DFT results

Formula	Symmetry	Case	Theory	Remark	Result
HfTiRe	Imma	(010) surface	r²SCAN	-	specific surface energy 2.57 J m-2
Cd₁₅Be₈TaO₂₄	No. 1	-	r²SCAN	-	shear modulus G 36 GPa; Young's modulus 97 GPa
Hf₂Mn	No. 227	no spin	r²SCAN	-	volume 17.8 Å³/atom
PbZnC₈O₈N₁₂H₂₀Cl₄	No. 2	-	HSE06+D3	-	enthalpy of formation -0.69 eV atom⁻¹
C₂O	No. 63	-	r2SCAN+D4	-	shear modulus G 104 GPa; Young's modulus 247 GPa
ScW₁₅Rh₄₈	No. 42	-	r²SCAN	-	volume 14.1 Å³/atom
La₁₂Sn₅S₂₈(011) surface	No. 1	-	r2SCAN+rVV10	perhaps lowered by a distortion	specific surface energy 0.72 J m-2
Li₂MgCdP₂	No. 115	-	HSE06+D3	-	calculated minimum direct band gap 2.20 eV; calculated band-gap energy (incl. SOC) 1.96 eV; D_calc 3.41 g/cm³; ΔE vs. competing phases 1 meV/atom